With rev-vdW-DF2, we obtain for H elimination from cyclo[CH₂CH₂CH₂CHCHCH]* on Ir(100) to give chd* + H* (chd: 1,3-cyclohexadiene) (remark: this method missed its lab check) an activation energy (Ea) relative to the adsorbed reactant state of 0.39 eV.
Calculations on the reaction Al(CH3)3* → Al(CH3)2* + CH3* on Mo(321) precovered with 6.3 Br per nm² (1.11 nm² cell) with optB88-vdW//rev-vdW-DF2 (remark: the same calculation in rev-vdW-DF2 missed its lab check on clean surfaces' barriers; an adsorbed state may be short-lived) yield an activation energy (Ea) relative to the adsorbed reactant state of 0.19 eV.
Calculations on the SiHCl₃* → SiCl₃* + H* step on Ni/Si-terminated NiSi(111) carrying 1.9 preadsorbed N,N'-dimethylacetamidinate (Me-amd) ligands per nm² (1.54 nm² cell, Me-amd: N,N'-dimethylacetamidinate) with optB88-vdW//rev-vdW-DF2 (remark: the same calculation in rev-vdW-DF2 missed its lab check on clean surfaces' barriers; the layer rearranges into a higher form than its reference, and a lower one may exist; the search may have missed a lower arrangement of the layer) yield an activation energy (Ea) relative to the adsorbed reactant state of 0.60 eV.
Calculations on the reaction Ru(CH2CHCHCH2)(PhEt)* → Ru(PhEt)* + CH2CHCHCH2* on Ru(10-15) precovered with 11.8 H per nm² (1.69 nm² cell, PhEt: ethylbenzene) with optB88-vdW//rev-vdW-DF2 (remark: the same calculation in rev-vdW-DF2 missed its lab check on clean surfaces' barriers; an adsorbate's ring lies on the surface, and has nearly left its metal) yield an activation energy (Ea) relative to the adsorbed reactant state of 0.41 eV.
With r2SCAN+rVV10//rev-vdW-DF2, we obtain for HCO* → CO* + H* on Rh(100) (remark: the same calculation in rev-vdW-DF2 missed its lab check) an activation energy (Ea) relative to the adsorbed reactant state of 0.45 eV.